## BN (space group Fm-3m, cubic)
r²SCAN results
remark: doubtful: it includes the strain energy of another functional's geometry
energy relative to the P63/mmc phase: 1930 meV per atom